1. CsRb4F5 (space group C2/m), (100) slab, film thickness 5.8 Å: DFT-PBEsol electron affinity χ 1.42 eV
2. Hf4NiAl (space group P4/mcc), neutral V_Ni, 24-atom supercell, elemental reference states: DFT-PBEsol formation enthalpy 2.33 eV
3. SrAgIn2 (space group Cmcm): DFT (LDA) mean density of states in a window of roughly ±0.4 eV centred on EF 0.398 states/eV per atom
4. AuSn3Sb (space group P2_1/c), (010) slab, film thickness 6.7 Å: DFT-r2SCAN vacuum work function 4.35 eV
5. Y4Ru3In (space group P4/mmm): rMS-RPBEl mean density of states in a window of roughly ±0.4 eV centred on EF 0.545 states/eV per atom
6. Y2Pt6P (space group R-3m), (0001) slab, film thickness 11.3 Å: PET-OMAD-S (machine-learned potential) surface energy γ 1.07 J/m²
7. pyrite-type GeN2 (space group Pa-3), Re substituting for Ge, 1 in 8: DFT (LDA) (remark: doubtful: the moment doesn't fit the electron count, so bands are partly filled on this k-mesh) cell spin magnetic moment 1.594 Bohr magnetons, highest spin magnetic moment among all atomic sites 1.184 Bohr magnetons
8. ScNbRuRh (space group F-43m), neutral V_Ru, 32-atom supercell, elemental reference states: DFT-PBEsol formation enthalpy 1.60 eV